Calculated properties

bare Mo(110) versus amorphous HfO2 with 6.7 OH per nm², initial uptake of MoO2Cl2 after the inhibitor acetylacetone (enol) (100 Pa; a full layer wherever it stays), precursor at 10 Pa by transition-state theory on optB88-vdW//r²SCAN+rVV10 (no better than guessing on published processes) (remark: r2SCAN+rVV10 missed its lab check on sticking probabilities; first steps on ideal surfaces, not a film's selectivity; one patch of a glass that a learned potential made; this approach missed its lab check on selectivity; uptake on HfO2 is rough; uptake on Mo(110) is rough) => log10 of the uptake rate ratio of Mo(110) to HfO2 at 250 °C 1.6